Calculated properties

r²SCAN gives a neutral As interstitial in Sc5TiAs6 (C2/m) (36-atom cell) (remark: doubtful: the result may have an error that comes from the set-up or the analysis) a largest shift of a host atom of 2.270 Å.

r²SCAN gives neutral interstitial Cu (Cu_i) in rhombohedral CrAlF6 (R-3) (simulation box of 32 atoms) a largest shift of a host atom of 0.138 Å.

r²SCAN gives a neutral Se self-interstitial (Se_i) in orthorhombic SrCuMnSe3 (Cmcm) (simulation box of 36 atoms) a largest shift of a host atom of 0.556 Å.

r²SCAN predicts that a neutral vacant Si site (Va_Si) (site 4 of 7) in monoclinic GeSi7C7Sn (Cm) (simulation box of 48 atoms) has a largest shift of a host atom of 0.403 Å.

r²SCAN predicts that neutral interstitial F (F_i) in Th3P4-type zirconium(IV) nitride (simulation box of 28 atoms) has a largest shift of a host atom of 2.152 Å.

PBEsol gives a neutral In interstitial in MoZnInF6 (P312) (27-atom cell) a largest shift of a host atom of 3.055 Å.

r²SCAN gives neutral interstitial O (O_i) in triclinic Ga6N2PAs3 (P1) (simulation box of 24 atoms) a largest shift of a host atom of 0.419 Å.

r²SCAN gives neutral interstitial He (He_i) in cubic Li9NS3 (Pm-3m) (simulation box of 52 atoms) a largest shift of a host atom of 0.040 Å.

PBEsol predicts that neutral interstitial C (C_i) in orthorhombic Hf3Co4Ge4 (Immm) (simulation box of 33 atoms) has a largest shift of a host atom of 0.451 Å.

r²SCAN gives a neutral Ge interstitial in Na2BeGeAs2 (P3m1) (54-atom cell) a largest shift of a host atom of 0.349 Å.

r²SCAN gives a neutral Ga interstitial in In12GaSn3 (P4/mmm) (32-atom cell) a largest shift of a host atom of 1.207 Å.

PBEsol predicts that neutral interstitial O (O_i) in rhombohedral In5Bi (R32) (simulation box of 24 atoms) (remark: doubtful: the cells may differ in a second way, such as a distortion that only some of them made, so their differences needn't come from the stated change) has a largest shift of a host atom of 0.872 Å.